Simulation summary

## P6₃mc phase of ZnO with 2.08% of its zinc atoms replaced by niobium (8.8×10²⁰ cm⁻³), periodic array of neutral dopants, at the undoped r2SCAN lattice, site symmetry m, no spin-orbit coupling
TASK on r2SCAN geometries results
remark: not checked against measurements; another form is close in energy, and other methods may prefer it; dopant states pin the Fermi level, so the carrier count is an estimate
mean energy of the minority-spin Nb d level in the conduction band (above the valence band edge): 5.11 eV
bottom of the minority-spin Nb d level in the conduction band (above the valence band edge): 4.94 eV
top of the minority-spin Nb d level in the conduction band (above the valence band edge): 5.41 eV
occupancy of the minority-spin Nb d resonance in the conduction band: 0.0 %
share on Nb of the minority-spin Nb d level in the conduction band: 66 %

## SnO2 (P42/mnm) doped on the Sn site at an atomic ratio Nb/(Nb+Sn) of 4.17% (1.1×10²¹ cm⁻³), periodic array of neutral dopants, at the undoped r2SCAN lattice, no spin-orbit coupling
HSE06 on r2SCAN geometries results
remark: not checked against measurements
mean energy of the minority-spin Nb d level in the conduction band (above the valence band edge): 6.03 eV
bottom of the minority-spin Nb d level in the conduction band (above the valence band edge): 5.73 eV
top of the minority-spin Nb d level in the conduction band (above the valence band edge): 6.55 eV
occupancy of the minority-spin Nb d resonance in the conduction band: 0.0 %
share on Nb of the minority-spin Nb d level in the conduction band: 60 %